DFT results

Sr₁₂Si₃GeO₄ (Pm, no. 6) | DFT (LDA) | calculated smallest direct gap: 0.250 eV
intermetallic RhAuCu₄ (Pmmm, no. 47) | RPA@r2SCAN (remark: doubtful: it includes the strain energy of another functional's geometry) | formation energy: 0.02 eV per atom
SnAg₂SbBi₂ (Cm, no. 8) | WC | density of states within about 0.2 eV of the Fermi energy: 0.367 states/eV per atom
Sb₂AsTe (P2/m, no. 10), P2/m ordering, 67% unlike pairs | DFT-PBEsol | average volume per atom: 27.3 A^3/atom